InSiTe₃ (P6₃/mcm, No. 193) by DFT-HSE06 => theoretical least direct gap 1.28 eV, theoretical band gap with spin-orbit coupling 1.03 eV
orthorhombic BaZn₂As₂ by HSE06 with spin-orbit coupling where it matters, at 300 K => density-of-states mass of the holes in HSE06 0.36 mₑ
double perovskite NaCa₂IO₆(011) surface by DD-RSH-CAM, as a correction to r2SCAN+rVV10 => ionisation energy by DD-RSH-CAM 7.37 eV, electron affinity by DD-RSH-CAM 0.13 eV
BeZnGe₂As₄ (I4̄2m, No. 121), hydrogen interstitial (Hᵢ) by the study of a defect (r2SCAN, against HSE06's band edges) => defect's formation energy in mid-gap, under the growth that favours it 1.55 eV
FeCo2Si2 (Pmma) by DFT-r2SCAN (remark: the magnetic order is undecided) => net magnetic moment 0.0 μB/atom
Ce₂NBr (P6₃/mmc, No. 194) by DFT-r2SCAN => theoretical band gap 0.0 eV
Pd7B3 (P63mc), (10-10) surface by RPBE (remark: on (10−10), next to Pd, at a higher saddle than the lowest, with the bond at 1.35 Å) => transition-state energy for splitting O2 in RPBE 0.04 eV
Mg₂Al₇(101̄0) surface (P3̄1m, No. 162) by DFT-r2SCAN => work function 3.8 eV
YRhIn₂ (Cmcm, No. 63), neutral yttrium vacancy (V_Y) by DFT-r2SCAN => change of the net moment by a vacancy 0.00 μB
ZnSiAsP (Cc), (010) surface by DFT-r2SCAN => surface energy 0.9 J/m2
In2SnTe (I-42d) by DFT-r2SCAN => volume 37 Å³/atom
marcasite-type ruthenium diphosphide (Pnnm, No. 58) by DFT-r2SCAN => net magnetic moment 0.0 μB/atom